DFT results

Q: What does B2GP-PLYP-D3(BJ)//ωB97X-D3(BJ) give for the gas-phase dissociative ionization e⁻ + ZrCl2(NH2) → ZrCl2⁺ + NH2 + 2 e⁻ (remark: not checked against measurements)?
A: The 0 K thermochemical limit for the reaction is 11.79 eV.

Task: estimate the harmonic transition-state theory on optB88-vdW//rev-vdW-DF2 result for the reaction Al(C2H5)3* → Al(C2H5)2* + C2H5* on Al-terminated RuAl(100) precovered with 4.7 C2H5 per nm² (1.07 nm² cell) (remark: the same calculation in rev-vdW-DF2 missed its lab check on clean surfaces' barriers; the barrier may be too high, as the path starts above the reactants' lowest state; the layer rearranges into a higher form than its reference, and a lower one may exist; may be too fast, as any rise to the separated fragments isn't counted).
Answer: log10 of the forward rate constant in s⁻¹ at 200 °C -8.4, log10 of the forward rate constant in s⁻¹ at 300 °C -5.3, log10 of the forward rate constant in s⁻¹ at 400 °C -3.1 and log10 of the unblocked reaction probability per gas-surface encounter at 300 °C (no blocking by the layer) -15.6

Task: estimate the ωB97X-D3(BJ) result for the transition state of the gas-phase ligand exchange GeCl4 + Al(N(CH3)2)3 → GeCl3N(CH3)2 + Al(N(CH3)2)2Cl (singlet path).
Answer: absolute frequency of the imaginary mode 71 cm-1 and net charge of the first reactant fragment from Hirshfeld population analysis 0.19 e

Task: estimate the G₀W₀@r2SCAN + r2SCAN relaxation energies result for N on O's site in monoclinic HfO2 (P21/c) (on the 4e site with 3 Hf + 1 O neighbours at a mean 2.19 Å) (remark: the host's gap may be too narrow; not converged with the cell's size; not checked against measurements).
Answer: (2+/0) level relative to the valence band maximum 1.73 eV and (0/−) level relative to the valence band maximum 2.22 eV